{"formula": "low-cristobalite SiO2(101) (single-silanol coverage: 4.9 nm⁻²)", "case": "band of the bend of OH bonded to Si (mixed with the Si-O stretch of O bonded to Hf and Si; one mode per cell) at the reacting site after the step O-Hf(OMe)3* → O-HfH(OMe)2* + H2C=O (earlier: Hf(OMe)4 monomer binds at O-H and loses OMe as MeOH), 1.6 nm² cell", "xc": "r2SCAN+rVV10", "remark": "the product may have lower forms", "contribution of the assigned motion to the band [%]": 23}